First-principles data

formula	case	method	remark	E_ads of the reactant (negative if bound) [eV]
low-cristobalite SiO2(101) carrying 4.9 single silanol (≡Si–OH) sites per nm²	etch step (*O)3Si(SH) + HCl(g) → (*O)3SiCl + H2S(g) (HCl replacing SH), in-plane cell area of 1.63 nm²	HSE06-D3(BJ)//r2SCAN+rVV10 with a CCSD(T) cluster correction	not checked against measurements	-0.44